Calculated properties

G₀W₀@r²SCAN (with r²SCAN's spin-orbit coupling added) run on TlSbP2S6 (space group P21, #4) finished: theoretical min. direct gap (G0W0, incl. SOC) = 3.03 eV, theoretical difference between the direct and fundamental band gaps (G0W0+SOC) = 0.08 eV